Computed values

r²SCAN predicts that titanium dioxide (I4_1/amd, tetragonal) (anatase structure, in tension along [110], other stresses relaxed) (remark: past the first instability in r2SCAN) has an effective elastic modulus of the slowest sound wave at tensile strain ε = 7.5% of -245.0 GPa, an effective elastic modulus of the slowest sound wave at tensile strain ε = 10% of 49.9 GPa, an effective elastic modulus of the slowest sound wave at tensile strain ε = 15% of 34.1 GPa, an effective elastic modulus of the slowest sound wave at tensile strain ε = 22.5% of -10.5 GPa and an effective elastic modulus of the slowest sound wave at tensile strain ε = 35% of -102.5 GPa.
r²SCAN predicts that niobium disilicide (P6_222, hexagonal) (C40 structure, in shear on (0001) along [-12-10], other stresses relaxed) has a lowest Christoffel eigenvalue ρv² over all propagation directions at 21% shear strain of 8.0 GPa.
GGA-PBEsol gives Ni (Fm-3m) (in shear on (110) along [001], other stresses relaxed) (remark: past the first instability in PBEsol) a lowest Christoffel eigenvalue ρv² over all propagation directions at 17.5% shear strain of -1.7 GPa, a lowest Christoffel eigenvalue ρv² over all propagation directions at 21% shear strain of -13.8 GPa, a lowest Christoffel eigenvalue ρv² over all propagation directions at 24.5% shear strain of -22.6 GPa and a lowest Christoffel eigenvalue ρv² over all propagation directions at 28% shear strain of -30.0 GPa.
r²SCAN gives beryllium telluride (F-43m, cubic) (in tension along [100], other stresses relaxed) an effective elastic modulus of the slowest sound wave at tensile strain ε = 25% of 6.5 GPa and an effective elastic modulus of the slowest sound wave at tensile strain ε = 27.5% of 5.2 GPa.
r²SCAN gives hafnium diboride (P6/mmm, hexagonal) (AlB2-type structure, in shear on (0001) along [2-1-10], other stresses relaxed) a lowest Christoffel eigenvalue ρv² over all propagation directions at 24.5% shear strain of 27.7 GPa.
r²SCAN gives ruthenium (Fm-3m, cubic) (under a constant hydrostatic tension of 2 GPa, in tension along [100], other stresses relaxed, stress and strain counted from the hydrostatic state) (remark: past the first instability in r2SCAN) an effective elastic modulus of the slowest sound wave at tensile strain ε = 7.5% of 121.1 GPa, an effective elastic modulus of the slowest sound wave at tensile strain ε = 12.5% of 112.4 GPa and an effective elastic modulus of the slowest sound wave at tensile strain ε = 20% of 39.9 GPa.
r²SCAN predicts that ruthenium monosilicide (Pm-3m, cubic) (in shear on (112) along [11-1], other stresses relaxed) (remark: past the first instability in r2SCAN) has a lowest Christoffel eigenvalue ρv² over all propagation directions at 14% shear strain of 47.7 GPa and a lowest Christoffel eigenvalue ρv² over all propagation directions at 21% shear strain of 17.3 GPa.
r²SCAN predicts that aluminum nitride (F-43m, cubic) (in shear on (111) along [1-10], other stresses relaxed) has a lowest Christoffel eigenvalue ρv² over all propagation directions at 28% shear strain of 10.0 GPa.
r²SCAN predicts that aluminum antimonide (F-43m, cubic) (in shear on (111) along [11-2], other stresses relaxed) has a lowest Christoffel eigenvalue ρv² over all propagation directions at 28% shear strain of 4.2 GPa.